compound  space group  system  experiment  method  remark  calculated bandgap energy [eV]
tetragonal K2TeO4  #139  -  -  DFT-r2SCAN  doubtful: two programs disagree under PBEsol  1.88
CaGeF6  R-3  -  -  DFT-r2SCAN  -  7.48
tetragonal GeS2  #137  -  GeS2 (amorphous, glass): optical gap 3.2 eV (approximate)  r2SCAN+D3(BJ)  -  1.57
tetragonal K4Ca4BiAs3  #107  -  -  DFT-PBEsol  -  1.26
Mg3ZnSe2Te2  R3m  -  -  DFT-HSE06  -  2.23
tetragonal NaLiAg2HfS4  #111  -  -  GW (G0W0 from r2SCAN)  -  3.06
cubic ScIrRhGa  #216  -  -  DFT-HSE06  -  0.00
AgMn2InTe4  I-42m  +1.5% biaxial strain in the (001) plane  -  DD-RSH-CAM  -  2.07
CaAuC2  Amm2  -  -  HSE03  -  0.00
rhombohedral HfSi5C6  #146  ε_biax = +3% in the (0001) plane  -  evGW@r2SCAN  -  2.21
HfZr2N  C2  +1% uniaxial strain along [100]  -  DFT (LDA)  -  0.00
rhombohedral Ga2Al3P3N2  #160  -  -  HSE03+SOC  doubtful: the gap is so narrow that the bands may be crossed or inverted  0.12
rhombohedral Cd5Be3Se4Te4  #160  -  -  HSEsol  -  0.95
SrZnOTe  P63mc  -0.75% biaxial strain in the (10-10) plane  -  DFT (LDA)  -  1.73
Ca2AgPt3  R-3m  -  -  SCAN+rVV10  -  0.00
B3 BeSe  -  ε_biax = +2.4% in the (111) plane  unstrained BeSe (F-43m): band gap 4.0 eV  DFT-HSE06  -  3.43
rhombohedral Hg4SSeTe2  #166  pressure: 1.5 GPa  -  DFT-r2SCAN  -  0.00
tetragonal Mg4SSe2Te  #115  -  -  DFT-PBEsol  -  1.87
In5NP4  Imm2  -  -  DFT-HSE06  -  0.36
2H-WS2  #194  pressure: 2 GPa  WS2 (P63/mmc) at ambient pressure: band gap 1.4 eV (bulk, indirect)  PBE0-1/3  -  2.39
Mg2Hg2ZnSe5  R3m  -  -  DFT-r2SCAN  -  0.69
hexagonal ZnRuAs  #189  -  -  DFT-HSE06  -  0.00
orthorhombic Rb4Li2BiSb  #38  +3% strain along the [001] axis, no transverse cell relaxation  -  DFT-PBEsol  -  0.50
Nb2In  I4/mmm  -  -  DFT-HSE06  -  0.00